Mn ferrite (R-3m, rhombohedral); r2SCAN+U+rVV10; calculated minimum direct energy gap 1.25 eV
SnIrS4 (Pbcm, orthorhombic); DFT (r2SCAN); calculated minimum direct energy gap 0.93 eV
Ba2HfReN5 (Pnma, orthorhombic); PET-MAD, harmonic, on a structure that the potential relaxed and DFT didn't; MLIP-predicted lowest ω_opt(Γ) (< 0 if imaginary) 42 cm-1; ML-potential frequency of the top Gamma-point phonon excluding the LO shift 1249 cm-1; minimum phonon frequency over cell-doubling q-points with a machine-learned interatomic potential (negative values denote imaginary frequencies) 27 cm-1; frequency of the most unstable phonon mode with a machine-learned interatomic potential (negative, or 0 if all modes are stable) 0 cm-1; MLIP maximum phonon frequency 1251 cm-1; average phonon frequency from a machine-learning interatomic potential 335 cm-1
GeS (P63mc), type: rock salt; derived from the RPA on a second structure type (on r2SCAN's orbitals); abs(E_RPA − E_RPA(rock salt)) 55 meV/atom
tellurium(VI) oxide (C2/c, monoclinic); DFT (r2SCAN); rigidity modulus 26 GPa; Young's modulus of elasticity 69 GPa
PbZr2O2(102) surface (I4/mmm, tetragonal); DFT (PBEsol); surface formation energy 1.1 J/m^2
Cr3Ni3Pd (Pbcm, orthorhombic); DFT (r2SCAN); net magnetic moment μ 0.0 μB per atom
MnPtGa (F-43m); DFT (r2SCAN); mass per unit volume 10.01 g/cm3; energy relative to the most stable decomposition products 107 meV/atom; cohesive energy (E_coh) 4.47 eV per atom; density of states at the Fermi energy 0.43 per eV per atom